First-principles data

r2SCAN+rVV10 run on unsupported 6-cation-layer Hf₀.₅Zr₀.₅O₂ (010) slab cleaved from the monoclinic P21/c phase, alternating Hf and Zr planes, bare surfaces (remark: not checked against measurements) finished: mean interplanar spacing of cation planes 1 and 2 over both film surfaces, indexed from each surface inwards = 2.396 Å, mean interplanar spacing of cation planes 2 and 3 over both film surfaces, indexed from each surface inwards = 2.655 Å, mean interplanar spacing of cation planes 3 and 4 over both film surfaces, indexed from each surface inwards = 2.585 Å
r2SCAN+rVV10 run on vacuum-separated ZrO₂ (100) slab containing 3 cation planes and constructed from the tetragonal structure (space group P42/nmc), clean slab, indexed to a 3.6 × 3.6 × 5.2 Å bulk cell (remark: not checked against measurements; the film left that phase as it relaxed, and what it became depends on the search) finished: d_1,2 (cation layers numbered from the higher-E_vac surface) = 1.646 Å, d_2,3 (cation layers numbered from the higher-E_vac surface) = 1.670 Å
r2SCAN+rVV10 run on vacuum-separated HfO₂ (100) slab containing 2 cation planes and constructed from the non-centrosymmetric orthorhombic structure (space group Pca2_1), polar axis along c, 2 H₂O adsorbed on each surface per 25 Å² cell (remark: not checked against measurements) finished: mean interplanar spacing of cation planes 1 and 2 over both film surfaces, indexed from each surface inwards = 2.662 Å